Computed values

With DD-PBE0 on HSE06 geometries, we obtain for Fe on Ga's site next to P on N's site in wurtzite GaN (P63mc) (charge +1, spin 2, about C3v symmetry, nucleus: Ga with 4 N at 1.96 Å, 5.58 Å from the atom with the most spin) (remark: may be spin-contaminated; the isotropic part lacks core polarization) an isotropic ⁶⁹Ga hyperfine coupling a of -1.67 MHz and an axial ⁶⁹Ga hyperfine coupling b (A∥ = a + 2b) of 0.08 MHz.